First-principles data

SiH2CH3 adsorbed on Si-terminated Mo3Si(110) precovered with 8.9 Cl per nm² (simulation cell of 1.35 nm² in the surface plane) was studied in rev-vdW-DF2 (remark: the layer rearranges into a higher form than its reference, and a lower one may exist), where its shortest bond from adsorbate Si to surface Si equals 2.32 angstrom, its shortest interfacial Si–Mo bond, adsorbate Si to surface Mo equals 2.90 angstrom, its shortest interfacial H–Mo bond, adsorbate H to surface Mo equals 1.91 angstrom, its maximum C-H bond length within the adsorbate equals 1.10 angstrom, its C–Si bond distance in the adsorbate equals 1.86 angstrom and its maximum Si-H bond length within the adsorbate equals 1.60 angstrom. SiH3SiHSiH3 adsorbed on Si-terminated NiSi2(111) precovered with 7.8 CO per nm² (1.15 nm² cell) was studied in rev-vdW-DF2 (remark: the surface itself rearranges; an adsorbed state may be short-lived; the layer has a lower arrangement that the search missed; the layer is metastable), where its shortest bond from adsorbate Si to surface Si equals 2.38 angstrom, its maximum Si-H bond length within the adsorbate equals 1.50 angstrom and its r(Si–Si) within the adsorbate equals 2.36 angstrom.